Simulation summary

| formula | symmetry | case | theory | volume [Å³/atom] |
|---|---|---|---|---|
| Be2Zn3S5 | R3m | 10 GPa | SevenNet-0 (machine-learned potential) | 16.1 |
| Nb5W | Cmmm | - | GGA-PBEsol | 17.1 |